Crystal & Space group & Functional & Remark & Result \\
\hline
Ba$_{24}$Mo$_7$O$_{48}$Ti & P1 & r²SCAN & the magnetic order is undecided & maximum local magnetic moment 0.73 μ_B; magnetization 0.02 T; min(E$_{non}$-FM) − E$_{FM}$ 0.0 meV per magnetic atom \\
CoCu$_2$O$_3$ & Pmmn & r²SCAN & - & maximum local magnetic moment 2.49 μ_B; magnetization 0.00 T; min(E$_{non}$-FM) − E$_{FM}$ -80 meV per magnetic atom \\
Ni$_2$O$_4$Ti & Fd$\bar{3}$m & HSE06 & the magnetic order is undecided & maximum local magnetic moment 1.71 μ_B; magnetization 0.64 T; min(E$_{non}$-FM) − E$_{FM}$ 1 meV per magnetic atom \\
HgNi8Co3(PO4)8 & P1 & r²SCAN+U & the magnetic order is undecided & maximum local magnetic moment 2.61 μ_B; magnetization 0.06 T; min(E$_{non}$-FM) − E$_{FM}$ -5 meV per magnetic atom \\
O$_6$TaTi$_2$ & C2/m & r²SCAN+U & - & maximum local magnetic moment 0.34 μ_B; magnetization 0.00 T; min(E$_{non}$-FM) − E$_{FM}$ -2 meV per magnetic atom \\
Na2Ni3O5 & C2/m & r²SCAN+U+rVV10 & the magnetic order is undecided & maximum local magnetic moment 1.44 μ_B; magnetization 0.48 T; magnitude of the spin polarisation P at the Fermi energy 100 %; min(E$_{non}$-FM) − E$_{FM}$ 1 meV per magnetic atom \\
BMnO$_3$ & C2/c & r²SCAN & - & maximum local magnetic moment 3.27 μ_B; magnetization 0.00 T; min(E$_{non}$-FM) − E$_{FM}$ -5 meV per magnetic atom \\
Cu$_8$O$_{40}$TaTi$_{15}$ & P1 & HSE06 & the magnetic order is undecided & maximum local magnetic moment 0.77 μ_B; magnetization 0.09 T; min(E$_{non}$-FM) − E$_{FM}$ -2 meV per magnetic atom \\